Q: What does r²SCAN give for Sn substituting for Si in Ge5Si in P-6m2 (1 in 8)?
A: The lattice constant a is 3.982 angstrom, the lattice parameter c is 19.72 angstrom, the mean distance between the dopant and its 4 nearest neighbours is 2.574 angstrom and the volume change per atom is 1.296 %.

Q: What does HSE give for a neutral vacancy on the Se sublattice in tetragonal LiCd$_{2}$AlSe$_{4}$ in I$\bar{4}$, No. 82 (40-atom cell, chemical potentials of the pure elements) (remark: doubtful: it includes the strain energy of another functional's geometry)?
A: The ΔE$_{f}$ is 3.28 eV.

Q: What does HSE give for an Au-for-Rh substitution (next to 2 Cu, 6 Mg and 6 Rh) in monoclinic Mg$_{5}$Rh$_{6}$Cu in C2/m, No. 12 (1 in every 12 substituted) (remark: doubtful: it includes the strain energy of another functional's geometry)?
A: The ΔE$_{sub}$ is -0.64 eV.

Q: What does GGA-PBEsol give for a neutral vacancy on the Zn sublattice (next to 3 Se and 1 Te) in rhombohedral Cd$_{3}$Zn$_{2}$Se$_{4}$Te in R3m, No. 160 (40-atom cell, chemical potentials of the pure elements) (remark: doubtful)?
A: The ΔE$_{f}$ is 2.14 eV.

Q: What does GGA-PBEsol give for a neutral vacancy on the Ti sublattice in tetragonal TiTaRu$_{4}$Al$_{2}$ in P4/mmm, No. 123 (32 atoms/cell)?
A: The near-Fermi-level density of states (DOS, window half-width ≈ 0.4 eV) is 0.665 states/eV per atom.

Task: estimate the GGA-PBEsol result for tetragonal TiV$_{3}$Mo$_{4}$Pd$_{4}$ in I4mm, No. 107.
Answer: bulk modulus B 222 GPa

Q: What does HSEsol give for MgHf4Zn in P4/mmm?
A: The calculated E$_{gap}$ is 0.00 eV.

Task: estimate the r²SCAN result for a (100) slab of V$_{2}$Al$_{3}$ (thickness ≈ 9 Å, indexed as {310} in the underlying cubic cell, Ga substituted for the outermost Al).
Answer: work function Φ 3.94 eV